Formula & Symmetry & Case & Method & Surface energy [J/m2] & experimental value \\
\hline
RuCo2 & P-3m1 & (0001) facet, 6.2 Å thin film & DFT (PBE) & 2.34 & - \\
W3Ag2 & Fmmm & (010) facet, 8.9 Å thin film & MACE-MPA-0 (machine-learned potential) & 1.89 & - \\
zinc blende GaAs & F-43m & (110) facet, 10.1 Å thin film & DFT (PBEsol) & 0.69 & surface energy 0.87 J/m² ((110) face, fracture energy, fracture experiments) \\
cotunnite (PbCl2) & Pnma & (010) facet, 4.5 Å thin film & PET-MAD-S 1.6 (machine-learned potential) & 0.11 & - \\